Simulation summary

compound; case; theory; remark; core-level Rh 3d5/2 binding energy (from the Fermi level, calibrated to one measured line) [eV]; core-level Rh 3d5/2 binding-energy shift (relative to the substrate's own line) [eV]
adsorbate-free Rh (111) facet; "surface Rh atom (bonded to 9 Rh, and to Cl of the adsorbate; 0.1 Å above the adsorbate-free surface's top heavy atom; one of 4 alike) beside intact adsorbed Si2Cl6, 1.01 nm⁻² coverage"; PBEsol ΔSCF on r2SCAN+rVV10 geometries; "its lab check passed, but had no case like this; at best metastable, as a reacted form is lower"; 306.90; -0.32